{"formula": "P63/mmc Zr(10-10) on P21/m HfSe3(001)", "xc": "r2SCAN+rVV10 with HSE06 band edges", "remark": "this method failed a lab check: a barrier's change between two metals on one substrate", "Φ_Bn [eV]": -0.0690, "Φ_Bp [eV]": 0.896}
{"formula": "Sb(0001) on top of BiTaO₄(010)", "xc": "r2SCAN+rVV10 with HSE06 band edges", "remark": "this method failed a lab check: a barrier's change between two metals on one substrate", "Φ_Bn [eV]": 2.25, "Φ_Bp [eV]": 1.97}
{"formula": "P6/mmm YGa2(0001) on P63mc CdSe(0001)B, fit 3", "xc": "r2SCAN+rVV10 with HSE06 band edges", "remark": "this method failed a lab check: a barrier's change between two metals on one substrate", "Φ_Bn [eV]": 0.0767, "Φ_Bp [eV]": 1.38}
{"formula": "RuAl(110)/LaScO₃(001)", "xc": "r2SCAN+rVV10 with HSE06 band edges", "Φ_Bn [eV]": 2.48}
{"formula": "Ni(110) on top of cubic CdS(110)", "xc": "r2SCAN+rVV10 with HSE06 band edges", "remark": "this method failed a lab check: a barrier's change between two metals on one substrate", "Φ_Bn [eV]": -0.0564, "Φ_Bp [eV]": 2.17, "observed": "Ni on CdS: Schottky barrier for electrons = 0.45 eV (300 K, n-type; average where reported values spread)"}
{"formula": "1L-SnS on a Bi(011̄2) electrode", "xc": "r2SCAN+rVV10 with HSE06 band edges", "remark": "this method failed a lab check: a barrier's change between two contacts, against spectra", "Φ_Bn [eV]": 0.986, "Φ_Bp [eV]": 1.15}
{"formula": "1L-phosphorene on an AuIn₂(111) electrode", "xc": "r2SCAN+rVV10 with HSE06 band edges", "remark": "this method failed a lab check: a barrier's change between two contacts, against spectra", "Φ_Bn [eV]": 0.343, "Φ_Bp [eV]": 1.17}
{"formula": "CoSn(101̄0) on top of MgO(100)", "xc": "r2SCAN+rVV10 with HSE06 band edges", "remark": "this method failed a lab check: a barrier's change between two metals on one substrate", "Φ_Bn [eV]": 3.44, "Φ_Bp [eV]": 3.25}
{"formula": "P6/mmm HfB2(10-11) on Pm-3m KZnF3(100)", "xc": "r2SCAN+rVV10 with HSE06 band edges", "remark": "this method failed a lab check: a barrier's change between two metals on one substrate", "Φ_Bn [eV]": 2.20, "Φ_Bp [eV]": 4.18}
{"formula": "Ag₃Sn(100) on top of Sr₂NI(112̄0)", "xc": "r2SCAN+rVV10 with HSE06 band edges", "remark": "this method failed a lab check: a barrier's change between two metals on one substrate", "Φ_Bn [eV]": 1.45, "Φ_Bp [eV]": 1.35}
{"formula": "Rh(111)/Al-terminated LiAlO₂(101)", "xc": "r2SCAN+rVV10 with HSE06 band edges", "Φ_Bn [eV]": 3.50}
{"formula": "δ-NbN(100) on top of MgSb₂O₆(001), coincidence cell 2", "xc": "r2SCAN+rVV10 with HSE06 band edges", "remark": "this method failed a lab check: a barrier's change between two metals on one substrate", "Φ_Bn [eV]": 0.263, "Φ_Bp [eV]": 3.01}
{"formula": "I4/mmm WSi2(101) on Cm B4C(010)", "xc": "r2SCAN+rVV10 with HSE06 band edges", "remark": "this method failed a lab check: a barrier's change between two metals on one substrate", "Φ_Bn [eV]": 2.15, "Φ_Bp [eV]": 1.64}
{"formula": "Pt(111) on top of RbLaO₂(101̄4), coincidence cell 3", "xc": "r2SCAN+rVV10 with HSE06 band edges", "remark": "this method failed a lab check: a barrier's change between two metals on one substrate", "Φ_Bn [eV]": 3.15, "Φ_Bp [eV]": 1.59}
{"formula": "Ag(110) on top of IrP₃(110), coincidence cell 2", "xc": "r2SCAN+rVV10 with HSE06 band edges", "remark": "this method failed a lab check: a barrier's change between two metals on one substrate", "Φ_Bn [eV]": 1.07, "Φ_Bp [eV]": -0.372}
{"formula": "Ni₃S₂(101̄1) on top of PdP₂O₆(210)", "xc": "r2SCAN+rVV10 with HSE06 band edges", "remark": "this method failed a lab check: a barrier's change between two metals on one substrate", "Φ_Bn [eV]": 2.21, "Φ_Bp [eV]": 1.74}
{"formula": "MnPd(101) on top of Si₂N₂O(110)", "xc": "r2SCAN+rVV10 with HSE06 band edges", "remark": "this method failed a lab check: a barrier's change between two metals on one substrate", "Φ_Bn [eV]": 4.05, "Φ_Bp [eV]": 2.60}
{"formula": "Ga(010)/YOF(0001)", "xc": "r2SCAN+rVV10 with HSE06 band edges", "Φ_Bn [eV]": 3.02}
{"formula": "Cr(110)/YF₃(111)", "xc": "r2SCAN+rVV10 with HSE06 band edges", "Φ_Bn [eV]": 3.58}
{"formula": "hexagonal Co(0001) on top of InF₃(0001)", "xc": "r2SCAN+rVV10 with HSE06 band edges", "remark": "this method failed a lab check: a barrier's change between two metals on one substrate", "Φ_Bn [eV]": 0.955, "Φ_Bp [eV]": 5.48}
{"formula": "P63/mmc Ru(0001) on F-43m InP(111)B", "xc": "r2SCAN+rVV10 with HSE06 band edges", "remark": "this method failed a lab check: a barrier's change between two metals on one substrate", "Φ_Bn [eV]": 0.166, "Φ_Bp [eV]": 1.22, "observed": "Ru on InP: Schottky barrier for holes = 0.85 eV ((100) face, p-type, in hydrogen atmosphere)"}
{"formula": "In(101) on top of ZnTe(110)", "xc": "r2SCAN+rVV10 with HSE06 band edges", "remark": "this method failed a lab check: a barrier's change between two metals on one substrate", "Φ_Bn [eV]": 1.21, "Φ_Bp [eV]": 0.821, "observed": "In on ZnTe: Schottky barrier for holes = 1 eV (film, 1e+18 carriers per cm³, p-type, N-doped, diode ideality factor near 2, capacitance-voltage)"}
{"formula": "TaAs₂(101̄) on top of SrCaSn(001)", "xc": "r2SCAN+rVV10 with HSE06 band edges", "remark": "this method failed a lab check: a barrier's change between two metals on one substrate", "Φ_Bn [eV]": 0.603, "Φ_Bp [eV]": 0.0165}
{"formula": "RhTe(101̄0) on top of AlGaAs₂(100) [zincblende (110)], coincidence cell 3", "xc": "r2SCAN+rVV10 with HSE06 band edges", "remark": "this method failed a lab check: a barrier's change between two metals on one substrate", "Φ_Bn [eV]": 1.01, "Φ_Bp [eV]": 0.743}